Simulation summary

[r2SCAN] a-InGaZnO₄ obtained at a quenching rate of 270 K ps⁻¹, Ga atom (bonded to 4 O; 3.02 Å from the defect) at interstitial H (charge +1; as a hydroxyl; nearest metals Zn at 2.5 Å, In at 2.8 Å, In at 2.8 Å, Ga at 3.0 Å and In at 3.1 Å) (remark: such values missed their lab check; a learned potential made the glass): ⁷¹Ga quadrupolar coupling constant C_Q = -14.1 MHz, electric-field-gradient (EFG) asymmetry η = 0.56